Simulation summary

Calculations on a C atom (in CHCuO2; bonded to H, 2 O and Cu) of the adsorbed product of the step O-Cu(hfac)* + HCOOH → O-Cu(O2CH)* + Hhfac (earlier: Cu(hfac)2 binds at O-H and loses hfac as Hhfac) on α-cristobalite SiO2(101) with 4.9 Q³ silanols/nm² (coverage = 0.61/nm2) with r2SCAN+rVV10 (remark: the product may have lower forms) yield a bond length C-H of 1.09 Å, a shortest bond length C-O of 1.26 Å, a longest bond length C-O of 1.27 Å, a bond length C-Cu of 2.30 Å and a height above the adsorbate-free surface's top heavy atom of 2.1 Å.